{"compound": "two-atom system of uncharged La and Os in free space", "system": "lowest state found, referenced to the free atoms", "method": "scalar-relativistic LDA", "remark": "not checked against measurements", "interaction potential at an internuclear distance of 0.4 Å [eV]": 8926.6, "interaction potential at an internuclear distance of 0.45 Å [eV]": 6204.5, "interaction potential at an internuclear distance of 0.5 Å [eV]": 4461.6, "interaction potential at an internuclear distance of 0.6 Å [eV]": 2448.8, "interaction potential at an internuclear distance of 0.7 Å [eV]": 1395.7, "interaction potential at an internuclear distance of 0.8 Å [eV]": 826.3}
{"compound": "B33 ZrNi", "space_group": "Cmcm, #63", "system": "r2SCAN-optimized geometry with lattice parameters a < c < b", "method": "r2SCAN + SOC", "remark": "the lattice has imaginary phonons at 295 K in one or more functionals", "areal ballistic conductance for transport normal to the (001) plane [×10¹⁵ S/m²]": 0.397, "areal ballistic conductance for transport normal to the (100) plane [×10¹⁵ S/m²]": 0.541, "areal ballistic conductance for transport normal to the (010) plane [×10¹⁵ S/m²]": 0.446, "areal ballistic conductance for transport normal to the (110) plane [×10¹⁵ S/m²]": 0.537, "areal ballistic conductance for transport normal to the (101) plane [×10¹⁵ S/m²]": 0.516, "areal ballistic conductance for transport normal to the (011) plane [×10¹⁵ S/m²]": 0.401}
{"compound": "monoclinic hafnium dioxide", "system": "P replacing Hf (P(Hf)), charge 0, spin 1/2, about C1 symmetry, nucleus: O with 1 P at 1.57 Å and 2 Hf at 2.21 to 2.29 Å, 1.57 Å from the atom with the most spin", "method": "HSE06", "remark": "this charge is never the stable one", "p contribution to the site's PAW-sphere spin magnetisation [electrons]": 0.066}
{"compound": "tBuCOOH adsorbed on Ru(0001), with a full layer of H in fcc hollows", "system": "molecular adsorbate, areal density 0.99 nm⁻²", "method": "vdW-DF2", "remark": "not checked against measurements", "E_slab+ads − E_slab − E_ads,free [eV]": -0.41}
{"compound": "two-atom system of uncharged Li and Ca in free space", "system": "lowest-energy electronic solution found", "method": "scalar-relativistic r2SCAN", "ε_HOMO(R = 1.3 Å) [eV]": -2.79, "ε_HOMO(R = 1.4 Å) [eV]": -2.83, "ε_HOMO(R = 1.5 Å) [eV]": -2.84, "ε_HOMO(R = 1.6 Å) [eV]": -2.83, "ε_HOMO(R = 1.8 Å) [eV]": -3.55, "ε_HOMO(R = 2 Å) [eV]": -3.20}
{"compound": "amorphous Si2N2O", "system": "reaction Si-N + HF → Si-F + H-N of one molecule with one Si-N bond, at one 1.75 Å bond picked as typical, with the attacked Si bonded to 4 N, and the leaving N to 3 Si at angles of 109° and 121° to the bond, with the molecule beside it, before it reacts", "method": "r2SCAN+rVV10", "remark": "a learned potential made the glass", "leaving-group distance d(Si–N_lg) at the attacked Si [angstrom]": 1.75, "Si···F separation of the attacked centre and the guest molecule's F [angstrom]": 3.89, "interatomic distance between the reacting molecule's F and the migrating H [angstrom]": 0.96, "d(N_leaving–H_transferred) [angstrom]": 3.99}
{"compound": "In-Ga-Zn oxide (amorphous, 2:1:1 metal atomic ratio)", "system": "Ga atom (bonded to 5 O at 1.91 to 2.07 Å), quenched sample no. 1, free of defects", "method": "r2SCAN with semicore states", "remark": "such values missed their lab check; a learned potential made the glass", "C_Q(⁷¹Ga) [MHz]": 14.9}
{"compound": "In₂O₃ in the amorphous phase", "system": "In atom (bonded to 6 O at 2.03 to 2.59 Å), quenched sample no. 4, free of defects", "method": "r2SCAN with semicore states", "remark": "such values missed their lab check, which had only other elements; a learned potential made the glass", "¹¹⁵In quadrupolar coupling constant C_Q [MHz]": -284}
{"compound": "bare Ir(111) slab", "system": "C atom (bonded to 2 F, and to 2 Ir of the surface) of intact adsorbed CF2, surface coverage 0.98 nm⁻²", "method": "PBEsol ΔSCF on r2SCAN+rVV10 geometries", "remark": "not checked against measurements", "C 1s chemical shift from carbon bonded to 2 F in the free CF₂ molecule, vacuum-referenced by adding the adsorbate-free surface's work function [eV]": -5.19}
{"compound": "MgO (magnesia)", "system": "H in an interstitial position (Hᵢ), charge state +1, free-carrier scattering neglected, defect concentration 1 × 10²⁰ cm⁻³, T = 300 K, RTA", "method": "PBEsol (partly with r2SCAN force constants) + T-matrix and Boltzmann transport", "remark": "the same calculation in r2SCAN missed its lab check on dopants that give free carriers; the defect's scattering is probably a little low", "upper cutoff frequency for 50% of the cumulative phonon thermal conductivity [THz]": 6.2, "phonon MFP at 50% thermal conductivity accumulation [nm]": 25}
{"compound": "amorphous porous organosilicate (SiCOH) with a 2:3 molar ratio of methyl groups to silicon (Si₂₇C₁₈O₄₅H₅₄ structural model)", "system": "reaction Si-O + NH3 → Si-NH2 + H-O of one molecule with one Si-O bond, single typical site: bond length 1.63 Å, Si under attack with 4 O neighbors, departing O with 2 Si neighbors and a bond angle of 137°", "method": "rev-vdW-DF2 on r2SCAN+rVV10 geometries", "remark": "the same calculation in r2SCAN+rVV10 missed its lab check on reaction energies; the glass is a bond-switching model", "reaction energy relative to the gas-phase molecule and the pristine glass (negative = exothermic) [eV]": 0.40}
{"compound": "β-Si₃N₄(0001) slab capped with 6.0 NH₂/nm² and 6.0 NH/nm²", "system": "etch step (*N)2ZrF2 + HCl(g) → (*N)ZrClF2 + *NH (HCl breaking the Zr-N back bond; once the site has reacted with 1 HF; Zr in place of the reacting Si atom; the site also has a dative bond to *NH; the site also has a dative bond to *NH2), 1.50 nm² supercell", "method": "r2SCAN+rVV10", "remark": "not checked against measurements; other bonds change too", "ΔE_rxn (separated reactants → product, best site found) [eV]": -1.24}
{"compound": "reaction Mo(OH)Cl₃* + H* → MoCl₃* + H₂O* on the Mo(110) surface", "method": "harmonic transition-state theory on r2SCAN+rVV10//rev-vdW-DF2", "remark": "the same calculation in rev-vdW-DF2 missed its lab check on barriers; only an estimate, as no saddle converged; further bonds break past the saddle", "log10(k_f/s⁻¹) at 200 °C, per site at unit coverages": -7.9, "log10(k_f/s⁻¹) at 300 °C, per site at unit coverages": -3.9, "log10(k_f/s⁻¹) at 400 °C, per site at unit coverages": -1.0, "log10 of the reverse rate constant in s⁻¹ at 300 °C, per site at unit coverages": 13.1}
{"compound": "wurtzite Al0.75Sc0.25N with Y on 8.33% of the cation sites", "system": "(0001) film at -2% biaxial strain, one quasi-random Al32Sc12Y4N48 cell, uniform polarization reversal through the layered hexagonal structure", "method": "r2SCAN", "spontaneous polarisation along c, taken as half the switched charge [μC/cm2]": 121.2}
{"compound": "In-Ga-Zn oxide (amorphous, 1:2:1 metal atomic ratio)", "system": "Zn atom (bonded to 4 O at 1.94 to 2.06 Å), quenched sample no. 2, free of defects", "method": "r2SCAN with semicore states", "remark": "such values missed their lab check; a learned potential made the glass", "QCC C_Q for Zn-67 [MHz]": -19.9}
{"compound": "tetragonal (P42/nmc) phase of Hf₀.₅Zr₀.₅O₂ doped with Tm on 18.8% of cation sites, with 4.69% of the O sites vacant for charge compensation", "system": "unstressed, disorder represented by a single Hf₁₃Zr₁₃Tm₆O₆₁ quasirandom cell", "method": "r2SCAN+rVV10", "remark": "nearer to cubic than to tetragonal", "effective number of nearest neighbors of Tm": 7.4, "average bond length l_av of Tm [angstrom]": 2.296, "effective number of nearest neighbors of Hf": 6.7, "average bond length l_av of Hf [angstrom]": 2.138, "effective number of nearest neighbors of Zr": 7.0, "average bond length l_av of Zr [angstrom]": 2.168}